DFT results

Calculations on ordered Zr0.5Ti0.5N [Pmmn, no. 59] with r²SCAN yield an E_form of -1.93 eV per atom.
With BLYP, we obtain for WPtCu [P-6m2] a mean atomic volume of 15.1 Å³ per atom.
With PBEsol, we obtain for ZrNiAs [P63/mmc] a frequency of the lowest Γ-point optical mode (negative values denote imaginary frequencies) of 70.82 cm⁻¹.
With SevenNet-0 (machine-learned potential), we obtain for Sn4Au2Pd [R-3m, no. 166] (remark: doubtful: it relaxed to a cell whose proportions differ from the given one's by over 8%) a frequency of the lowest Γ-point optical mode (negative values denote imaginary frequencies) of 28.54 cm⁻¹.
With PBEsol+D3, we obtain for GaPS2Se2 [P1, no. 1] (remark: doubtful) a harmonic mean of the directional hole effective masses of 0.740 mₑ.
Calculations on SnCuSc [P63mc, no. 186] with HSE06 yield a DOS within ~0.2 eV of EF of 0.128 states/eV per atom.
With HSE06, we obtain for PtNiNb6 [Pm-3, no. 200] a DOS within ~0.2 eV of EF of 0.768 states/eV per atom, a Hill shear modulus of 97.14 GPa, a polycrystalline Young's modulus (Hill) of 252.8 GPa, an elastic constant C11 of 415.4 GPa, an elastic constant C12 of 110.1 GPa and an elastic constant C44 of 71.19 GPa.
Calculations on Cd6S3Se2Te [P3m1, no. 156] with r²SCAN (remark: without LO-TO splitting) yield a maximum zone-center phonon frequency (no LO-TO splitting) of 287 cm⁻¹.
Calculations on VW3Si4 [Pmmm, no. 47] with HSE06 yield an E_form of 0.08 eV per atom.
With SevenNet-0 (machine-learned potential), we obtain for MoTa [Amm2, no. 38] an E_form of -0.21 eV per atom.
Calculations on ordered Cd0.5Zn0.5S0.75Se0.25 [R3m, no. 160] with r²SCAN yield an effective mass of electrons of 0.16 mₑ.
Calculations on TiZnAgCuS4 [I-4, no. 82] with r²SCAN0 yield a mean atomic volume of 20.3 Å³ per atom.
With LDA, we obtain for Zr3Zn [P-6m2, no. 187] an E_form of 0.00 eV per atom.
Calculations on MgGeN2 [R3m, no. 160] with rev-vdW-DF2 yield a frequency of the lowest Γ-point optical mode (negative values denote imaginary frequencies) of 154.5 cm⁻¹.
With PET-MAD-S 1.6 (machine-learned potential), we obtain for A-type Y2O3 (+2.25% axial strain along [1-100] at fixed cross-section) a ΔE vs. the undeformed cell of 5.317 meV atom⁻¹ and a σ_uniaxial (tensile > 0) of 5.463 GPa.
With PET-OMat-S (machine-learned potential), we obtain for NaK2As [F-43m, no. 216] a frequency of the lowest Γ-point optical mode (negative values denote imaginary frequencies) of 73.53 cm⁻¹.